DFT results

When a metal with a share of the trapped electrons at an O vacancy (charge 0) in amorphous In-Ga oxide (In:Ga = 1:5) is calculated with HSE06 ΔSCF on r2SCAN geometries (remark: not checked against measurements; a learned potential made the glass; some sites include a lasting rearrangement of the glass), the Ga 2p core-level shift (CLS) averaged over 12 Ga sites and referenced to the mean Ga binding energy in the defect-free film is -0.39 eV, the Ga 2p BE shift vs. the defect-free film's Ga mean (lowest of 12 Ga sites) is -0.67 eV, the shift in Ga 2p core-electron binding energy (ΔCEBE) from the Ga average of the film without defects, maximum of 12 gallium sites is 0.04 eV, the 1σ width of the Ga 2p core-level shift (CLS) distribution for the 12 sites where that species is Ga is 0.24 eV, the mean Ga 2p binding energy of the 8 sites bound to 3 O minus that of all Ga atoms in the defect-free film is -0.37 eV and the mean Ga 2p binding energy of the 4 sites bound to 4 O minus that of all Ga atoms in the defect-free film is -0.42 eV.
We ran r2SCAN ΔSCF on HSE06 geometries on a Ga atom (bonded to 4 O at 1.84 to 1.90 Å; 2.0 Å into the amorphous InGaZnO4 from the interface) in a stack of amorphous SiO2 on an amorphous InGaZnO4 substrate (remark: atoms' shifts narrowly missed their lab check; one small model of the interface) and found that its Ga 2p XPS peak shift towards higher binding energy from the average position inside the amorphous InGaZnO4 is -0.19 eV.
We ran r2SCAN ΔSCF on P on N's site next to a vacancy of N in wurtzite GaN (P63mc) (charge +1, atom: Ga with 2 N at 1.95 to 1.96 Å and 1 P at 2.22 Å, 1.7 Å from the defect) (remark: such values missed their lab check, which had only other elements) and found that its Ga 2p core-electron binding energy shift (ΔCEBE) relative to the pristine lattice is 0.35 eV, its initial-state term of ΔEB(Ga 2p) (defective minus perfect crystal) is 0.92 eV and its core-hole screening component of the gallium 2p XPS chemical shift vs. the defect-free crystal is -0.57 eV.
We ran LAK ΔSCF on r2SCAN geometries on a Ga atom (neighbours O at 1.85, 1.87 and 1.89 Å; H at 1.56 Å; nearest metal In at 2.83 Å; 1.56 Å from the defect) at an O vacancy holding one H (charge -1; as H on metal; the missing O was bonded to 1 Ga and 3 Zn; nearest metals Ga at 1.7 Å, Zn at 2.0 Å, Zn at 2.5 Å, Zn at 2.6 Å and Zn at 3.3 Å) in amorphous multicomponent oxide with In, Ga and Zn cations in a mole ratio of 1:1:4 (remark: not checked against measurements; a learned potential made the glass; it may ionize in a larger cell; metals trap two of the electrons, and in HSE06 such forms are almost never as stable as charge +1; includes a lasting rearrangement of the glass; without the cell's charged background, about 0.2 eV higher per unit of positive charge) and found that its ΔEB(Ga 2p) with respect to the pristine-film Ga average is 0.23 eV.
We ran HSE06 ΔSCF on r2SCAN geometries on a metal with a share of the trapped electrons at interstitial H (charge -1; with two electrons trapped on metals) in amorphous oxide of In and Ga in the atomic ratio 1:1 (remark: not checked against measurements; a learned potential made the glass; without the cell's charged background, about 0.2 eV higher per unit of positive charge; some sites may ionize in a larger cell; most sites include a lasting rearrangement of the glass; most sites are probably less stable than at charge +1) and found that its Ga 2p core-level shift (CLS) averaged over 6 Ga sites and referenced to the mean Ga binding energy in the defect-free film is -0.68 eV, its Ga 2p BE shift vs. the defect-free film's Ga mean (lowest of 6 Ga sites) is -1.32 eV and its shift in Ga 2p core-electron binding energy (ΔCEBE) from the Ga average of the film without defects, maximum of 6 gallium sites is -0.37 eV.
When a Ga atom (neighbours O at 1.85, 1.91, 1.94 and 1.96 Å; H at 1.69 Å; nearest metal Ga at 2.85 Å; 1.69 Å from the defect) at interstitial H (charge -1; as H on metal; nearest metals Ga at 1.7 Å, In at 1.9 Å, In at 3.0 Å, Ga at 3.0 Å and In at 3.2 Å) in amorphous multicomponent oxide with In, Ga and Zn cations in a mole ratio of 2:1:2 is calculated with LAK ΔSCF on r2SCAN geometries (remark: not checked against measurements; a learned potential made the glass; usually not the lowest form at this charge; without the cell's charged background, about 0.2 eV higher per unit of positive charge), the ΔEB(Ga 2p) with respect to the pristine-film Ga average is -0.34 eV.
We ran HSE06 ΔSCF on a Ga atom (bonded to 3 O at 1.78 to 1.81 Å and 1 F at 1.95 Å; bonded to the added F; 0.5 Å into the β-Ga2O3 from the interface) at an O vacancy with added F (charge +1; 1.1 Å into the β-Ga2O3 from the interface) in a stack of a-Al2O3 on (-201)-oriented β-Ga2O3 (remark: atoms' shifts narrowly missed their lab check; one small model of the interface; the glass has partly ordered) and found that its Ga 2p core-level shift relative to the same atom in the defect-free structure is 1.09 eV.
We ran HSE06 ΔSCF on r2SCAN geometries on a Ga atom (neighbours O at 1.90, 1.92, 1.96 and 1.99 Å; H at 1.74 Å; nearest metal In at 3.07 Å; 1.74 Å from the defect) at an O vacancy holding one H (charge +1; as H on metal; the missing O was bonded to 3 In and 1 Ga; nearest metals Ga at 1.8 Å, In at 2.2 Å, In at 2.3 Å, In at 2.3 Å and In at 3.4 Å) in amorphous In-Ga-Zn oxide (In:Ga:Zn = 5:1:3) (remark: not checked against measurements; a learned potential made the glass; without the cell's charged background, about 0.2 eV higher per unit of positive charge) and found that its ΔEB(Ga 2p) with respect to the pristine-film Ga average is 0.21 eV.